Computed values

DFT (r2SCAN) run on monoclinic FeNiSi2 (P21) finished: ΔEf = -0.38 eV per atom
DFT-PBE run on orthorhombic BaEu2Au2Sb2 (Immm) finished: ΔEf = -0.94 eV per atom
DFT (r2SCAN) run on Rh4CuGa3 (Im-3m) finished: ΔEf = -0.61 eV per atom
DFT (r2SCAN) run on monoclinic AcCdInO4 (C2/c) finished: ΔEf = -2.30 eV per atom
r²SCAN+rVV10 run on orthorhombic CsCuBr3 (C2221) finished: ΔEf = -1.11 eV per atom
DFT (r2SCAN) run on trigonal KP2N3F2 (P31m) finished: ΔEf = -1.51 eV per atom
DFT-PBE run on orthorhombic KBiHf2O6 (Pmc21) finished: ΔEf = -2.63 eV per atom
r²SCANh run on orthorhombic LiCaP (Pnma) finished: ΔEf = -1.22 eV per atom
DFT-PBE run on monoclinic VP2O7 (P21/m) finished: ΔEf = -2.02 eV per atom
DFT-PBE run on hexagonal BaVTe3 (P63/mmc) finished: ΔEf = -0.82 eV per atom
r²SCAN+rVV10 run on cubic CrO(OH) (P213) finished: ΔEf = -1.89 eV per atom [expt.: Cr2O3(H2O) (phase not stated): formation enthalpy -360 kcal/mol (298 K)]
r²SCAN+rVV10 run on orthorhombic NaAg2SbS4 (I222) finished: ΔEf = -0.40 eV per atom
DFT (r2SCAN) run on clinosafflorite (CoAs2) finished: ΔEf = -0.28 eV per atom [expt.: formation enthalpy -92.1 kJ/mol]
r²SCAN+rVV10 run on K2CuBr2Cl2 (I4/mmm) finished: ΔEf = -1.49 eV per atom
r²SCAN+rVV10 run on tetragonal CaZrF6 (P42/m) finished: ΔEf = -4.18 eV per atom
rev-vdW-DF2 run on trigonal AgBiTe2 (P3m1) finished: ΔEf = -0.12 eV per atom